formula; space group; theory; result
Nb4BBi2; I4/m, No. 87; r2SCAN; "4d orbital population per Nb atom (occupied states) 4.3; niobium 4d band centre (filled states only, Fermi level at zero) -2.52 eV; 2p orbital population per B atom (occupied states) 2.4; boron 2p band centre (filled states only, Fermi level at zero) -3.78 eV; 6s orbital population per Bi atom (occupied states) 1.6; bismuth 6s band centre (filled states only, Fermi level at zero) -11.60 eV"
Sr2HIO6; P1, No. 1; r2SCAN; "1s orbital population per H atom (occupied states) 0.3; band center ε_1s − E_VBM of occupied H states -6.33 eV; 5p orbital population per I atom (occupied states) 1.4; band center ε_5p − E_VBM of occupied I states -5.53 eV; 2p orbital population per O atom (occupied states) 5.1; band center ε_2p − E_VBM of occupied O states -2.00 eV"
NaMn3Br8; C2/m; r2SCAN+U+rVV10; "3d orbital population per Mn atom (occupied states) 5.2; manganese 3d band centre (filled states only, Fermi level at zero) -3.60 eV; 4p orbital population per Br atom (occupied states) 5.5; bromine 4p band centre (filled states only, Fermi level at zero) -2.14 eV"
calcium magnesium bismuth arsenide (CaMg2BiAs); P3m1, No. 156; r2SCAN+rVV10; "6s orbital population per Bi atom (occupied states) 1.8; band center ε_6s − E_VBM of occupied Bi states -10.61 eV; 6p orbital population per Bi atom (occupied states) 5.0; band center ε_6p − E_VBM of occupied Bi states -1.99 eV; 4s orbital population per As atom (occupied states) 1.8; band center ε_4s − E_VBM of occupied As states -10.65 eV"
rubidium mercury chloride (RbHg5Cl11); C2/m, No. 12; r2SCAN+rVV10; "4p orbital population per Rb atom (occupied states) 6.0; band center ε_4p − E_VBM of occupied Rb states -8.63 eV; 5d orbital population per Hg atom (occupied states) 9.9; band center ε_5d − E_VBM of occupied Hg states -5.30 eV; 3p orbital population per Cl atom (occupied states) 5.6; band center ε_3p − E_VBM of occupied Cl states -1.56 eV"
Ca5Ni2 intermetallic; C2/c, No. 15; r2SCAN; "3d orbital population per Ni atom (occupied states) 9.2; nickel 3d band centre (filled states only, Fermi level at zero) -1.37 eV"
Y3Ru2Sn3 intermetallic; C2/m, No. 12; r2SCAN; "5p orbital population per Sn atom (occupied states) 2.8; tin 5p band centre (filled states only, Fermi level at zero) -2.77 eV"
copper silicide (Cu3Si); Imm2, No. 44; r2SCAN; "3d orbital population per Cu atom (occupied states) 9.7; copper 3d band centre (filled states only, Fermi level at zero) -3.65 eV; 3p orbital population per Si atom (occupied states) 3.3; silicon 3p band centre (filled states only, Fermi level at zero) -4.98 eV"
indium aluminum vanadium fluoride (InAlVF6); P312, No. 149; r2SCAN+U; "5s orbital population per In atom (occupied states) 1.9; band center ε_5s − E_VBM of occupied In states -2.76 eV; 5p orbital population per In atom (occupied states) 0.3; band center ε_5p − E_VBM of occupied In states -6.55 eV; 3p orbital population per Al atom (occupied states) 0.5; band center ε_3p − E_VBM of occupied Al states -7.53 eV"
Tl2SnCl2F2; I4/mmm, No. 139; r2SCAN+rVV10; "5p orbital population per Sn atom (occupied states) 0.9; band center ε_5p − E_VBM of occupied Sn states -5.71 eV; 3p orbital population per Cl atom (occupied states) 5.4; band center ε_3p − E_VBM of occupied Cl states -3.74 eV; 2p orbital population per F atom (occupied states) 5.6; band center ε_2p − E_VBM of occupied F states -5.38 eV"
Mg6Au2Al intermetallic; Immm, No. 71; r2SCAN; "5d orbital population per Au atom (occupied states) 9.8; gold 5d band centre (filled states only, Fermi level at zero) -5.51 eV; 3p orbital population per Al atom (occupied states) 3.5; aluminum 3p band centre (filled states only, Fermi level at zero) -2.72 eV"
C8H9Cl2NO4; P-1, No. 2; r2SCAN+rVV10; "2p orbital population per N atom (occupied states) 3.9; band center ε_2p − E_VBM of occupied N states -7.60 eV; 3p orbital population per Cl atom (occupied states) 5.0; band center ε_3p − E_VBM of occupied Cl states -3.56 eV"
C10H12N4O2SZn; P-1, No. 2; r2SCAN+rVV10; "3d orbital population per Zn atom (occupied states) 10; band center ε_3d − E_VBM of occupied Zn states -5.10 eV; 2p orbital population per C atom (occupied states) 2.6; band center ε_2p − E_VBM of occupied C states -5.52 eV; 2p orbital population per O atom (occupied states) 4.8; band center ε_2p − E_VBM of occupied O states -4.19 eV"
Rb2SnCl6; Fm-3m; r2SCAN+rVV10; "4p orbital population per Rb atom (occupied states) 6.0; band center ε_4p − E_VBM of occupied Rb states -8.45 eV; 5s orbital population per Sn atom (occupied states) 1.0; band center ε_5s − E_VBM of occupied Sn states -7.62 eV; 5p orbital population per Sn atom (occupied states) 1.8; 3p orbital population per Cl atom (occupied states) 5.5"
Er2RuIn intermetallic; P4/mmm, No. 123; r2SCAN; "5d orbital population per Er atom (occupied states) 2.1; erbium 5d band centre (filled states only, Fermi level at zero) -2.04 eV; 4d orbital population per Ru atom (occupied states) 7.4; ruthenium 4d band centre (filled states only, Fermi level at zero) -1.89 eV; 5s orbital population per In atom (occupied states) 1.1; indium 5s band centre (filled states only, Fermi level at zero) -5.69 eV"
Ca2(O2)Cl3; C2/m, No. 12; r2SCAN; "2p orbital population per O atom (occupied states) 4.2; band center ε_2p − E_VBM of occupied O states -3.84 eV; 3p orbital population per Cl atom (occupied states) 5.8; band center ε_3p − E_VBM of occupied Cl states -2.05 eV"
monoclinic InVO4; C2/m, No. 12; r2SCAN; "5s orbital population per In atom (occupied states) 0.5; band center ε_5s − E_VBM of occupied In states -5.28 eV; 5p orbital population per In atom (occupied states) 0.6; band center ε_5p − E_VBM of occupied In states -3.53 eV; 3d orbital population per V atom (occupied states) 2.9; band center ε_3d − E_VBM of occupied V states -3.04 eV"
La5RuSn2 intermetallic; Pbam, No. 55; r2SCAN; "5d orbital population per La atom (occupied states) 2.1; lanthanum 5d band centre (filled states only, Fermi level at zero) -1.62 eV; 4f orbital population per La atom (occupied states) 0.2; lanthanum 4f band centre (filled states only, Fermi level at zero) -1.41 eV; 4d orbital population per Ru atom (occupied states) 7.4; ruthenium 4d band centre (filled states only, Fermi level at zero) -2.11 eV"
rubidium cadmium zinc phosphide (Rb2CdZnP2); P-6m2, No. 187; r2SCAN+rVV10; "4p orbital population per Rb atom (occupied states) 6.0; band center ε_4p − E_VBM of occupied Rb states -12.16 eV; 4d orbital population per Cd atom (occupied states) 9.9; band center ε_4d − E_VBM of occupied Cd states -8.97 eV; 3d orbital population per Zn atom (occupied states) 10; band center ε_3d − E_VBM of occupied Zn states -7.42 eV"
CePt2In intermetallic; P63/mmc, No. 194; r2SCAN; "5d orbital population per Ce atom (occupied states) 2.2; cerium 5d band centre (filled states only, Fermi level at zero) -2.90 eV; 4f orbital population per Ce atom (occupied states) 1.1; cerium 4f band centre (filled states only, Fermi level at zero) -0.50 eV; 5d orbital population per Pt atom (occupied states) 9.0; platinum 5d band centre (filled states only, Fermi level at zero) -3.23 eV"
Co2SbAs; Pmma; r2SCAN; "3d orbital population per Co atom (occupied states) 8.0; cobalt 3d band centre (filled states only, Fermi level at zero) -1.82 eV; 5s orbital population per Sb atom (occupied states) 1.6; antimony 5s band centre (filled states only, Fermi level at zero) -10.12 eV; 5p orbital population per Sb atom (occupied states) 3.3; antimony 5p band centre (filled states only, Fermi level at zero) -4.15 eV"
potassium iron titanium selenide (KFeTiSe3); P21/m, No. 11; r2SCAN; "4p orbital population per Se atom (occupied states) 4.8; selenium 4p band centre (filled states only, Fermi level at zero) -3.50 eV"
PaPd6In intermetallic; P4/mmm, No. 123; r2SCAN; "6d orbital population per Pa atom (occupied states) 3.1; protactinium 6d band centre (filled states only, Fermi level at zero) -3.96 eV; 5f orbital population per Pa atom (occupied states) 1.6; protactinium 5f band centre (filled states only, Fermi level at zero) -2.77 eV; 4d orbital population per Pd atom (occupied states) 9.2; palladium 4d band centre (filled states only, Fermi level at zero) -3.50 eV"
C11H10Cl2N2O9; P21212, No. 18; r2SCAN+rVV10; "2p orbital population per N atom (occupied states) 3.4; band center ε_2p − E_VBM of occupied N states -6.45 eV; 3p orbital population per Cl atom (occupied states) 1.4; band center ε_3p − E_VBM of occupied Cl states -7.20 eV"
TiTaP2; P-3m1; r2SCAN; "3d orbital population per Ti atom (occupied states) 3.0; titanium 3d band centre (filled states only, Fermi level at zero) -2.30 eV; 5d orbital population per Ta atom (occupied states) 4.1; tantalum 5d band centre (filled states only, Fermi level at zero) -3.23 eV; 3p orbital population per P atom (occupied states) 3.7; phosphorus 3p band centre (filled states only, Fermi level at zero) -4.03 eV"
Ba2Pd4ZnSn3 intermetallic; P-4m2, No. 115; r2SCAN; "5s orbital population per Sn atom (occupied states) 1.6; tin 5s band centre (filled states only, Fermi level at zero) -7.40 eV; 5p orbital population per Sn atom (occupied states) 3.0; tin 5p band centre (filled states only, Fermi level at zero) -2.50 eV"
BaTeSe3; Pnma, No. 62; r2SCAN+rVV10; "5p orbital population per Ba atom (occupied states) 6.0; band center ε_5p − E_VBM of occupied Ba states -12.58 eV; 5s orbital population per Te atom (occupied states) 1.8; band center ε_5s − E_VBM of occupied Te states -11.59 eV; 5p orbital population per Te atom (occupied states) 3.3; 4p orbital population per Se atom (occupied states) 4.8"
cesium silver niobium sulfide (Cs2AgNbS4); Fddd, No. 70; r2SCAN+rVV10; "5p orbital population per Cs atom (occupied states) 6.0; band center ε_5p − E_VBM of occupied Cs states -7.69 eV; 4d orbital population per Ag atom (occupied states) 9.8; band center ε_4d − E_VBM of occupied Ag states -3.39 eV; 4d orbital population per Nb atom (occupied states) 4.0; 3p orbital population per S atom (occupied states) 4.8"
rubidium uranium niobium oxide (Rb2U3NbO12); C2/m, No. 12; r2SCAN+U; "4p orbital population per Rb atom (occupied states) 6.0; band center ε_4p − E_VBM of occupied Rb states -10.47 eV; 6d orbital population per U atom (occupied states) 1.6; band center ε_6d − E_VBM of occupied U states -4.06 eV; 5f orbital population per U atom (occupied states) 2.4; band center ε_5f − E_VBM of occupied U states -2.48 eV"
C8H8CuN10O4; P21/c, No. 14; r2SCAN+rVV10; "3d orbital population per Cu atom (occupied states) 9.2; band center ε_3d − E_VBM of occupied Cu states -2.08 eV; 2p orbital population per C atom (occupied states) 2.5; band center ε_2p − E_VBM of occupied C states -4.64 eV; 2p orbital population per O atom (occupied states) 4.4; band center ε_2p − E_VBM of occupied O states -3.62 eV"
gadolinium nickel silicide (Gd3Ni6Si2); Im-3m, No. 229; r2SCAN; "3p orbital population per Si atom (occupied states) 3.1; silicon 3p band centre (filled states only, Fermi level at zero) -3.67 eV"
Gd2Co7; R-3m; r2SCAN; "5d orbital population per Gd atom (occupied states) 2.5; gadolinium 5d band centre (filled states only, Fermi level at zero) -2.70 eV; 4f orbital population per Gd atom (occupied states) 7.0; gadolinium 4f band centre (filled states only, Fermi level at zero) -4.96 eV; 3d orbital population per Co atom (occupied states) 7.7; cobalt 3d band centre (filled states only, Fermi level at zero) -2.67 eV"